Simulation summary

formula & symmetry & system & method & remark & electron work function [eV] \\
\hline
Au1 Ga1 Hf1 & P6̄m2 & (112̄0) surface, 6.7 Å thick layer & vdW-DF2 & - & 4.4 \\
P2 W1 & Cmc2₁ & (010) surface, 16.7 Å thick layer & PBEsol & - & 5.0 \\
Mo1 Si6 W2 & C2/m & (100) surface, 7.8 Å thick layer & PBEsol & - & 4.5 \\
C1 Ge1 Pb1 Si1 & P3m1 & (112̄0) surface, 5.7 Å thick layer & optB88-vdW & - & 5.0 \\
O3 Pd1 Sr2 & Immm & (100) surface, 5.4 Å thick layer & PBE & - & 3.3 \\
HfZrTi2N4 & I4/mmm & (100) surface, 8.8 Å film & PBE & - & 2.1 \\
O2 V1 & - & slab model of the (100) surface, ≈9-Å-thick layer & r²SCAN & - & 6.0 \\
CuBiOTe & P4/nmm & (100) surface, 6.1 Å film & PBE & doubtful & 3.6 \\
Cd1 Hf4 Pt1 & - & slab model of the (100) surface, t_film ≈ 12 Å, surface ∥ parent {001}_tet & PW91 & - & 4.2 \\
As1 Ta1 & I4₁md & (110) surface, 7.3 Å thick layer & HSE06 & - & 4.2 \\
ε-Ti₂N & P4₂/mnm & (001) surface, 4.5 Å thick layer & PBE & - & 3.5 \\
MgSiTe3 & R3m & sheet, 3 layers & rVV10 & doubtful & 5.0 \\